Relaxed structures from a DFT study of interstitial H near the interface of Al2O3 on In-terminated InP(001)

They can include metastable forms and reference structures, such as a clean host or a free molecule. Learned potentials proposed many of the starting structures, and made any amorphous part.

A periodic cell (Al58H3In56O98P48, charge -1), relaxed in r2SCAN:
263
Lattice="11.8136 0 0 0 11.8136 0 0.3338 0.4991 31.6408" pbc="T T T"
In 11.061 5.963 0.02
O 7.94 10.84 0.034
In 8.99 3.064 0.184
In 6.144 0.065 0.384
In 2.695 3.47 0.371
H 0.945 7.151 1.028
In 3.069 9.243 1.034
In 8.854 9.18 0.95
P 4.363 5 1.621
P 7.37 1.848 1.708
P 1.446 1.745 1.797
P 7.102 7.642 1.835
P 10.556 10.827 1.814
P 10.177 4.642 1.892
P 4.608 10.822 2.088
P 1.521 7.716 2.206
In 5.785 3.439 3.048
In 8.905 0.369 3.208
In 11.836 3.231 3.272
In 8.668 6.272 3.256
In 2.938 0.463 3.38
In 3.043 6.041 3.441
In 11.723 9.334 3.432
In 6.012 9.174 3.487
P 4.496 1.92 4.748
P 7.296 4.723 4.74
P 10.31 1.835 4.78
P 10.276 7.689 4.75
P 1.53 10.701 4.845
P 7.473 10.758 4.83
P 1.423 4.696 4.853
P 4.39 7.727 4.854
In 5.93 0.402 6.228
In 11.804 0.362 6.248
In 8.818 3.305 6.219
In 11.773 6.247 6.239
In 2.974 3.274 6.276
In 5.903 6.233 6.252
In 2.957 9.204 6.325
In 8.879 9.201 6.261
P 1.491 1.801 7.743
P 4.44 4.76 7.747
P 10.31 4.763 7.717
P 1.45 7.709 7.739
P 7.392 7.718 7.723
P 4.465 10.711 7.726
P 10.361 10.669 7.736
P 7.394 1.834 7.756
In 2.968 0.329 9.207
In 8.879 0.335 9.187
In 5.923 3.305 9.216
In 11.813 3.293 9.171
In 2.953 6.235 9.177
In 8.874 6.254 9.192
In 5.919 9.203 9.179
In 11.811 9.191 9.212
P 4.459 7.685 10.645
P 4.446 1.813 10.678
P 10.371 1.8 10.666
P 1.471 4.774 10.656
P 7.421 4.775 10.677
P 10.361 7.696 10.696
P 1.478 10.667 10.677
P 7.411 10.657 10.659
In 5.962 0.348 12.117
In 2.952 3.302 12.103
In 8.917 3.304 12.118
In 5.959 6.248 12.142
In 2.937 9.129 12.072
In 8.871 9.175 12.135
In 11.825 0.323 12.166
In 11.837 6.218 12.177
P 4.446 10.606 13.47
P 7.453 1.838 13.579
P 1.473 1.867 13.606
P 4.482 4.729 13.575
P 1.495 7.715 13.643
P 7.461 7.669 13.648
P 10.323 10.649 13.62
P 10.377 4.729 13.667
In 3.006 0.305 14.882
In 3.023 6.205 15.017
In 5.971 9.248 14.968
In 8.895 0.369 15.085
In 5.936 3.249 15.066
In 11.692 9.081 15.113
In 11.784 3.239 15.193
In 8.967 6.218 15.189
P 1.375 10.802 16.339
P 4.691 1.452 16.402
P 1.676 4.66 16.532
P 4.591 7.663 16.451
P 7.292 10.798 16.481
P 7.444 4.626 16.617
P 10.39 1.697 16.698
P 10.538 7.502 16.75
In 2.955 9.228 17.425
In 8.843 9.133 17.516
In 3.071 2.835 17.61
In 6.322 6.466 17.915
In 0.309 0.426 18.193
In 8.82 3.041 18.19
O 1.523 7.982 18.338
In 6.065 0.33 18.442
In 1.188 5.997 18.596
O 7.302 8.122 18.57
O 1.516 2.012 18.777
O 7.789 1.395 19.126
O 4.391 3.325 19.136
O 2.625 10.189 19.311
H 9.52 4.103 19.355
O 8.611 10.234 19.363
O 4.314 0.67 19.722
O 3.201 5.955 19.698
Al 1.294 8.983 19.757
O 5.604 10.222 19.794
O 5.934 5.883 19.914
Al 7.124 9.289 19.898
O 0.71 4.532 19.993
Al 4.518 4.82 19.986
O 11.393 9.303 19.978
O 11.541 11.749 20.118
Al 1.114 2.846 20.265
Al 10.093 10.628 20.321
Al 3.959 10.836 20.31
Al 4.366 2.214 20.719
O 11.892 6.964 20.728
Al 7.949 1.382 20.934
O 11.374 2.422 20.971
O 6.231 2.158 21.084
O 2.314 8.357 21.09
O 2.588 2.875 21.239
Al 3.028 6.802 21.222
O 9.509 0.416 21.333
O 7.14 8.21 21.353
Al 0.432 5.462 21.458
Al 6.168 6.701 21.511
Al 10.981 8.314 21.505
O 4.718 4.002 21.558
O 9.565 9.536 21.622
O 8.507 3.019 21.685
Al 11.338 0.776 21.827
O 3.198 10.627 21.995
Al 10.232 3.218 22.11
Al 6.678 3.631 22.102
O 4.516 6.856 22.134
O 7.264 11.898 22.079
O 2.11 5.603 22.197
O 4.258 1.151 22.306
O 10.887 4.842 22.398
O 1.229 0.851 22.532
O 6.887 5.401 22.492
Al 3.055 4.011 22.607
O 9.851 7.351 22.596
Al 2.164 9.247 22.639
Al 8.452 8.529 22.653
O 0.346 9.067 22.667
Al 5.927 1.014 22.772
Al 8.913 11.453 22.982
Al 2.853 12.112 22.976
O 10.808 11.432 23.243
O 10.96 2.209 23.384
O 6.456 2.619 23.54
Al 10.211 5.997 23.637
O 1.579 3.666 23.753
O 2.865 8.048 23.782
O 8.488 9.932 23.845
O 4.139 4.668 23.881
Al 1.028 1.976 23.952
Al 3.784 6.488 23.998
O 7.576 7.644 23.973
Al 11.764 10.199 23.995
O 8.756 1.074 24.098
Al 7.179 5.96 24.205
O 1.786 10.295 24.251
O 8.889 5.121 24.357
O 2.777 1.205 24.517
O 6.088 12.176 24.53
O 11.713 6.308 24.554
Al 7.256 1.673 24.776
Al 1.161 5.043 24.87
O 5.295 6.776 24.852
Al 10.265 1.528 25.022
Al 2.388 8.924 25.259
Al 8.131 8.886 25.263
O 12.048 1.321 25.375
Al 5.03 4.47 25.395
O 6.765 4.683 25.361
O 2.606 5.883 25.395
O 10.976 9.495 25.396
O 6.314 9.49 25.545
O 9.435 7.504 25.673
Al 8.509 4.038 25.787
Al 11.361 7.711 25.839
O 10.199 3.223 25.863
Al 6.015 11.164 25.997
Al 3.662 1.337 26.054
O 4.626 2.875 26.124
Al 5.378 8.091 26.061
O 7.786 2.426 26.219
O 1.025 4.209 26.435
O 1.231 8.248 26.369
O 3.712 8.686 26.368
O 9.704 12.162 26.382
O 4.51 11.727 26.698
O 8.553 9.627 26.868
Al 10.233 10.433 26.884
Al 0.724 0.899 26.986
O 4.538 5.239 27.026
O 11.098 6.481 27.145
Al 11.368 3.517 27.187
Al 2.63 5.011 27.157
Al 9.333 6.572 27.171
O 6.573 7.377 27.2
O 12.042 11.094 27.218
O 2.364 1.385 27.288
O 8.731 4.939 27.304
O 6.884 12.003 27.329
Al 8.42 1.117 27.475
Al 2.586 8.017 27.763
Al 4.865 3.55 27.901
O 11.505 1.931 27.99
O 1.913 6.35 28.104
Al 7.6 8.752 28.221
O 3.103 3.717 28.348
Al 5.629 6.229 28.278
O 10.77 9.377 28.42
Al 12.064 6.065 28.52
O 4.151 7.458 28.529
Al 5.348 12.048 28.507
O 4.877 1.972 28.624
O 8.845 2.482 28.617
O 6.312 4.477 28.568
O 8.83 7.398 28.581
O 6.028 9.607 28.592
Al 8.093 4.079 28.76
O 11.657 4.362 28.767
Al 0.354 10.343 28.787
Al 3.048 1.865 28.929
O 1.948 9.456 28.859
O 9.179 11.93 28.905
Al 10.467 1.28 29.331
O 3.652 11.856 29.306
Al 9.936 8.344 29.644
Al 5.163 8.451 29.591
O 11.418 7.074 29.739
O 8.397 9.428 29.742
O 6.167 7.011 29.87
Al 8.02 11.107 29.945
O 11.692 11.717 29.852
Al 2.983 10.423 29.967
O 6.437 11.955 29.975
O 1.718 2.114 30.112
Al 0.521 3.427 30.149
O 8.678 4.723 30.266
O 10.885 2.425 30.724
O 4.142 9.3 30.723
H 4.153 3.22 30.893
O 1.112 4.731 31.189
O 10.235 8.315 31.427
O 2.083 10.816 31.424
In 7.098 5.996 31.541
In 0.781 0.64 31.63

A periodic cell (Al58H3In56O98P48, charge -1), relaxed in r2SCAN:
263
Lattice="11.8136 0 0 0 11.8136 0 0.3338 0.4991 31.6408" pbc="T T T"
In 0.342 0.129 0.04
O 7.545 10.559 0.007
In 6.472 5.654 0.061
In 2.68 3.198 0.223
In 11.534 6.121 0.184
In 5.955 0.02 0.349
In 8.971 3.063 0.271
In 8.852 9.038 0.56
In 2.854 9.128 0.928
P 4.462 4.668 1.53
P 7.357 1.688 1.684
P 10.489 10.612 1.708
P 1.437 1.64 1.821
P 10.284 4.587 1.814
P 1.346 7.388 1.8
P 7.263 7.444 1.778
P 4.482 10.63 2.028
In 8.9 0.167 3.132
In 5.845 3.2 3.125
In 11.773 3.106 3.249
In 3.03 6.034 3.178
In 11.77 9.053 3.232
In 8.798 6.071 3.252
In 5.907 8.951 3.321
In 2.896 0.278 3.374
P 10.286 1.646 4.73
P 4.473 1.727 4.738
P 1.511 4.584 4.682
P 7.328 4.585 4.723
P 10.321 7.545 4.713
P 7.433 10.508 4.677
P 4.371 7.538 4.768
P 1.458 10.495 4.756
In 11.845 6.08 6.15
In 5.944 0.178 6.152
In 11.786 0.182 6.191
In 8.829 3.132 6.191
In 2.965 3.155 6.212
In 5.898 6.08 6.205
In 2.934 9.049 6.233
In 8.878 9.046 6.187
P 10.347 4.613 7.646
P 7.384 1.648 7.693
P 1.479 1.659 7.667
P 4.432 4.62 7.706
P 1.466 7.558 7.692
P 7.387 7.577 7.668
P 4.451 10.536 7.665
P 10.337 10.516 7.692
In 2.968 0.196 9.143
In 11.82 3.144 9.137
In 8.888 6.107 9.124
In 5.918 9.057 9.147
In 8.877 0.188 9.163
In 5.922 3.146 9.159
In 2.96 6.101 9.16
In 11.812 9.044 9.159
P 4.438 1.678 10.635
P 10.366 1.663 10.64
P 1.465 4.642 10.629
P 7.415 4.641 10.62
P 4.459 7.559 10.634
P 10.356 7.56 10.648
P 1.473 10.54 10.625
P 7.4 10.521 10.639
In 5.957 0.231 12.097
In 2.957 3.177 12.081
In 8.911 3.184 12.088
In 5.961 6.112 12.13
In 2.94 9.029 12.057
In 8.878 9.04 12.108
In 11.83 12.003 12.148
In 11.831 6.102 12.153
P 4.441 10.509 13.468
P 1.473 1.748 13.581
P 7.44 1.735 13.563
P 4.454 4.625 13.574
P 10.373 4.61 13.641
P 1.49 7.608 13.623
P 7.469 7.551 13.64
P 10.321 10.514 13.612
In 3.013 12.035 14.897
In 2.983 6.095 15.049
In 5.974 9.147 14.963
In 8.902 0.271 15.066
In 5.923 3.153 15.064
In 11.746 9.002 15.124
In 11.83 3.164 15.182
In 8.929 6.05 15.176
P 4.619 1.444 16.436
P 4.594 7.568 16.438
P 1.396 10.717 16.362
P 7.271 10.737 16.467
P 7.398 4.556 16.64
P 1.546 4.683 16.597
P 10.396 1.615 16.66
P 10.47 7.422 16.749
In 2.953 9.099 17.453
In 3.046 2.925 17.648
In 8.811 9.103 17.567
In 6.309 6.433 17.969
In 0.337 0.409 18.19
In 8.829 2.972 18.158
O 1.466 7.931 18.353
In 6.027 0.326 18.451
In 0.449 6.144 18.484
O 7.281 8.103 18.628
O 1.501 2.023 18.77
O 7.757 1.384 19.123
O 4.45 3.3 19.131
H 9.624 4.058 19.245
O 2.632 10.136 19.299
O 8.597 10.233 19.374
O 3.409 5.996 19.634
O 4.288 0.662 19.738
Al 1.264 8.966 19.751
O 5.603 10.23 19.808
O 0.705 4.601 19.927
Al 4.603 4.804 19.978
O 6.091 5.798 19.97
Al 7.118 9.293 19.95
O 11.36 9.313 19.974
O 11.549 11.748 20.109
Al 1.116 2.916 20.234
Al 10.075 10.653 20.337
Al 3.941 10.826 20.311
Al 4.356 2.208 20.732
O 11.747 6.959 20.652
Al 7.931 1.4 20.937
O 11.398 2.437 20.968
O 6.22 2.151 21.108
Al 3.08 6.792 21.118
O 2.253 8.31 21.082
O 2.603 2.92 21.199
O 9.505 0.457 21.303
Al 0.424 5.494 21.435
O 7.142 8.241 21.421
Al 6.195 6.711 21.534
Al 10.93 8.336 21.522
O 4.758 4.006 21.564
O 9.538 9.57 21.645
O 8.494 3.042 21.654
Al 11.374 0.787 21.78
O 3.167 10.63 21.97
Al 10.227 3.226 22.081
Al 6.671 3.678 22.099
O 2.128 5.618 22.1
O 4.532 6.927 22.118
O 7.279 11.94 22.127
O 4.246 1.151 22.339
O 10.794 4.87 22.251
O 1.23 0.888 22.543
Al 3.076 4.058 22.584
O 6.921 5.45 22.556
O 9.827 7.39 22.645
Al 2.136 9.246 22.603
Al 8.454 8.588 22.739
O 0.319 9.098 22.658
Al 5.928 1.074 22.792
Al 8.929 11.533 23.006
Al 2.832 12.099 23.014
O 10.818 11.491 23.178
O 10.973 2.324 23.431
O 6.47 2.689 23.547
Al 10.277 5.984 23.604
O 1.659 3.67 23.751
O 4.173 4.78 23.825
O 2.864 8.107 23.771
Al 3.806 6.58 23.942
O 8.512 10.021 23.904
Al 1.024 2.012 23.969
Al 11.761 10.271 23.964
O 8.787 1.168 24.119
O 7.603 7.742 24.106
Al 7.256 6.035 24.246
O 1.792 10.362 24.199
O 11.808 6.151 24.341
O 2.753 1.235 24.541
O 8.932 5.261 24.478
O 6.112 0.46 24.557
Al 7.284 1.773 24.787
Al 1.21 5.059 24.843
O 5.284 6.842 24.892
Al 10.258 1.697 25.075
Al 2.395 8.997 25.23
O 12.029 1.399 25.432
Al 5.007 4.7 25.39
O 6.767 4.802 25.423
O 2.655 5.927 25.374
Al 8.163 9.023 25.37
O 10.965 9.798 25.44
O 6.328 9.62 25.645
O 10.182 3.364 25.937
Al 8.488 4.156 25.894
O 9.459 7.745 25.906
Al 5.983 11.305 26.023
Al 3.607 1.512 26.064
O 4.521 3.1 26.124
Al 5.418 8.177 26.084
O 7.751 2.538 26.255
O 3.746 8.805 26.323
Al 11.274 8.262 26.428
O 1.263 8.45 26.416
O 9.648 0.577 26.455
O 1.059 4.306 26.462
O 4.485 11.913 26.72
Al 10.211 10.706 26.893
O 8.566 9.848 26.969
Al 0.668 1.029 27.084
Al 2.646 5.166 27.116
O 4.541 5.451 27.065
Al 11.388 3.669 27.218
Al 9.415 6.61 27.249
O 11.181 6.563 27.169
O 2.316 1.554 27.316
O 6.629 7.552 27.311
O 11.908 11.275 27.449
O 6.826 12.138 27.37
O 8.698 5.03 27.452
Al 8.341 1.288 27.567
Al 2.643 8.232 27.775
Al 4.813 3.772 27.888
O 10.912 9.17 28.026
O 11.443 2.097 28.057
O 2.036 6.528 28.078
Al 5.615 6.409 28.318
Al 7.934 8.8 28.341
O 3.075 3.916 28.39
Al 5.315 0.537 28.495
Al 0.39 6.168 28.52
O 4.28 7.775 28.52
O 4.846 2.211 28.599
O 6.23 4.67 28.629
O 8.993 7.397 28.728
O 8.704 2.659 28.764
O 11.678 4.505 28.804
O 1.994 9.635 28.819
Al 3.02 2.053 28.935
Al 7.947 4.242 28.932
Al 12.043 10.313 28.967
O 9.046 12.06 28.963
O 6.554 9.712 29.065
O 3.656 12.068 29.302
Al 10.391 1.372 29.375
Al 10.303 8.326 29.729
Al 5.3 8.639 29.68
O 11.74 7.147 29.818
O 8.911 9.559 29.817
Al 2.995 10.613 29.917
Al 7.815 11.022 29.853
O 11.586 11.899 29.899
O 6.376 12.184 29.938
O 6.086 7.074 30.016
O 1.708 2.25 30.145
Al 0.477 3.52 30.163
H 11.541 9.508 30.331
O 10.808 2.58 30.733
O 8.114 4.774 30.654
O 4.198 9.525 30.678
H 4.258 2.882 30.925
O 1.215 4.729 31.232
O 2.079 10.935 31.377
O 10.106 7.831 31.499

A periodic cell (Al58H3In56O98P48, net moment 1 μB), relaxed in r2SCAN:
263
Lattice="11.8136 0 0 0 11.8136 0 0.3338 0.4991 31.6408" pbc="T T T"
In 0.516 0.128 0.057
In 9.056 3.105 0.117
O 7.979 10.89 0.051
In 2.769 3.305 0.181
In 6.182 0.135 0.392
In 8.992 9.273 0.886
In 3.134 9.288 1.045
H 1.092 7.121 1.136
P 4.558 4.747 1.544
P 7.51 1.842 1.699
P 10.353 4.695 1.681
P 7.373 7.524 1.731
P 1.584 1.723 1.808
P 10.688 10.817 1.88
P 4.73 10.804 2.092
P 1.76 7.739 2.335
In 5.977 3.312 3.147
In 9.035 0.376 3.223
In 0.084 3.252 3.16
In 8.908 6.134 3.229
In 3.045 0.421 3.406
In 3.321 6.051 3.37
In 6.09 9.046 3.371
In 0.071 9.291 3.478
P 1.626 4.656 4.697
P 7.453 4.696 4.746
P 10.411 7.625 4.729
P 7.592 10.63 4.71
P 4.617 1.848 4.773
P 10.453 1.843 4.758
P 4.595 7.656 4.871
P 1.648 10.689 4.884
In 6.069 0.274 6.188
In 8.952 3.257 6.234
In 0.147 6.17 6.166
In 8.998 9.137 6.233
In 0.099 0.356 6.257
In 3.073 3.24 6.252
In 6.077 6.174 6.301
In 3.084 9.146 6.301
P 1.602 1.782 7.741
P 7.505 1.75 7.71
P 4.545 4.713 7.727
P 10.465 4.725 7.683
P 1.577 7.647 7.701
P 7.531 7.685 7.741
P 4.585 10.641 7.713
P 10.46 10.628 7.699
In 3.072 0.276 9.187
In 8.976 0.269 9.184
In 0.1 3.247 9.189
In 6.017 3.222 9.183
In 3.057 6.179 9.181
In 9.01 6.195 9.184
In 0.1 9.133 9.171
In 6.023 9.144 9.198
P 7.505 4.719 10.634
P 1.563 10.617 10.643
P 10.453 1.743 10.658
P 4.535 1.761 10.662
P 1.562 4.735 10.661
P 4.547 7.636 10.652
P 10.465 7.657 10.679
P 7.502 10.61 10.667
In 6.033 0.295 12.121
In 3.03 3.241 12.103
In 8.977 3.244 12.103
In 6.034 6.172 12.144
In 3.008 9.086 12.071
In 8.955 9.109 12.134
In 11.9 0.252 12.163
In 11.911 6.174 12.181
P 4.506 10.566 13.471
P 1.537 1.808 13.591
P 7.504 1.799 13.577
P 4.524 4.686 13.586
P 10.435 4.671 13.642
P 7.534 7.61 13.648
P 1.561 7.673 13.643
P 10.39 10.582 13.629
In 3.062 0.26 14.896
In 6.015 9.184 14.966
In 8.943 0.317 15.074
In 5.971 3.198 15.073
In 3.034 6.136 15.053
In 11.792 9.046 15.131
In 11.861 3.202 15.181
In 8.981 6.095 15.178
P 4.655 1.487 16.435
P 4.631 7.603 16.442
P 1.444 10.755 16.361
P 7.301 10.781 16.459
P 7.457 4.584 16.637
P 1.585 4.713 16.582
P 10.425 1.659 16.668
P 10.515 7.462 16.745
In 2.984 9.126 17.453
In 8.827 9.124 17.535
In 3.034 2.924 17.633
In 6.329 6.426 17.954
In 0.333 0.405 18.18
In 8.847 2.989 18.175
O 1.486 7.96 18.341
In 6.025 0.346 18.441
In 0.5 6.156 18.461
O 7.296 8.109 18.58
O 1.493 2.018 18.76
O 7.759 1.399 19.121
O 4.408 3.307 19.136
H 9.593 4.068 19.302
O 2.629 10.158 19.303
O 8.579 10.247 19.347
O 4.277 0.667 19.73
O 3.297 5.966 19.654
Al 1.271 9 19.73
O 5.585 10.232 19.78
O 0.653 4.573 19.897
O 6.006 5.821 19.948
Al 7.098 9.292 19.896
Al 4.535 4.813 19.979
O 11.365 9.318 19.956
O 11.51 11.762 20.099
Al 1.07 2.895 20.217
Al 10.057 10.646 20.309
Al 3.935 10.835 20.312
O 11.688 6.924 20.609
Al 4.326 2.216 20.716
Al 7.907 1.399 20.931
O 11.352 2.444 20.973
O 6.193 2.156 21.092
Al 3.011 6.785 21.132
O 2.212 8.314 21.081
O 2.54 2.902 21.207
O 9.473 0.434 21.313
Al 0.376 5.468 21.384
O 7.09 8.221 21.353
Al 6.13 6.702 21.524
Al 10.904 8.313 21.469
O 4.689 3.996 21.565
O 9.512 9.53 21.587
O 8.468 3.038 21.673
Al 11.312 0.783 21.792
O 3.134 10.619 21.981
Al 10.193 3.228 22.101
Al 6.624 3.65 22.098
O 2.041 5.621 22.125
O 4.466 6.879 22.124
O 7.234 11.921 22.093
O 4.213 1.149 22.309
O 10.843 4.858 22.371
O 1.182 0.872 22.527
O 6.844 5.413 22.525
Al 2.996 4.04 22.572
O 9.786 7.357 22.593
Al 8.399 8.543 22.644
O 0.275 9.036 22.645
Al 2.098 9.23 22.615
Al 5.887 1.037 22.775
Al 8.876 11.488 22.977
Al 2.799 12.112 22.968
O 10.77 11.442 23.201
O 10.905 2.257 23.409
O 6.416 2.645 23.542
Al 10.151 5.988 23.614
O 1.529 3.691 23.733
O 2.804 8.065 23.777
O 8.449 9.956 23.823
Al 0.967 2.003 23.937
O 4.065 4.7 23.863
Al 3.727 6.517 23.961
O 7.515 7.672 23.974
Al 11.695 10.19 23.954
O 8.727 1.092 24.113
Al 7.127 5.985 24.225
O 1.704 10.292 24.231
O 8.839 5.161 24.425
O 6.064 0.396 24.546
O 2.72 1.199 24.516
O 11.635 6.33 24.544
Al 7.228 1.709 24.773
Al 1.093 5.068 24.843
O 5.226 6.804 24.841
Al 10.2 1.592 25.058
Al 2.301 8.926 25.248
Al 8.07 8.927 25.243
O 11.988 1.387 25.387
Al 4.946 4.507 25.382
O 6.685 4.729 25.399
O 2.523 5.917 25.375
O 10.902 9.524 25.372
O 6.257 9.525 25.536
O 9.339 7.566 25.712
Al 11.263 7.724 25.83
O 10.113 3.268 25.946
Al 8.417 4.092 25.876
Al 3.63 1.341 26.034
Al 5.299 8.134 26.022
Al 6.011 11.205 26.016
O 4.543 2.91 26.118
O 7.721 2.463 26.225
O 9.649 0.429 26.441
O 0.965 4.22 26.414
O 1.138 8.267 26.374
O 3.625 8.692 26.369
O 4.495 11.752 26.7
O 8.473 9.711 26.84
Al 10.17 10.483 26.838
Al 0.691 0.905 26.961
O 4.411 5.269 27.006
Al 2.531 5.025 27.139
O 10.989 6.45 27.104
Al 11.342 3.513 27.198
Al 9.228 6.609 27.19
O 6.428 7.439 27.233
O 11.992 11.112 27.211
O 2.328 1.367 27.274
O 8.556 5.01 27.415
O 6.87 12.035 27.379
Al 8.35 1.256 27.561
Al 2.495 8.018 27.747
Al 4.744 3.571 27.891
O 11.489 1.925 28.018
O 1.807 6.362 28.101
Al 7.52 8.855 28.184
Al 5.459 6.283 28.258
O 2.996 3.716 28.354
O 10.702 9.389 28.352
Al 11.949 6.059 28.489
Al 5.331 12.045 28.515
O 4.824 1.98 28.6
O 6.079 4.583 28.644
O 4.044 7.48 28.563
O 8.696 7.472 28.57
O 5.931 9.692 28.562
O 8.477 2.638 28.741
Al 0.312 10.302 28.748
O 11.619 4.346 28.773
Al 3.018 1.811 28.903
Al 7.817 4.224 28.893
O 1.893 9.443 28.873
O 9.187 12.088 28.98
O 3.623 11.841 29.302
Al 10.637 1.162 29.404
Al 5.084 8.524 29.545
Al 9.867 8.382 29.592
O 11.141 6.957 29.682
O 8.335 9.519 29.699
O 6.061 7.08 29.907
O 11.755 11.642 29.895
Al 2.93 10.425 29.975
Al 8.025 11.198 29.959
O 6.417 11.987 30.009
O 1.72 2.053 30.121
Al 0.572 3.421 30.109
O 8.109 4.831 30.588
O 10.906 2.436 30.698
O 4.111 9.323 30.726
H 4.331 3.036 30.851
O 1.289 4.647 31.128
O 10.391 8.573 31.292
O 2.108 10.813 31.475
In 6.796 6.228 31.619
In 11.777 6.828 31.628
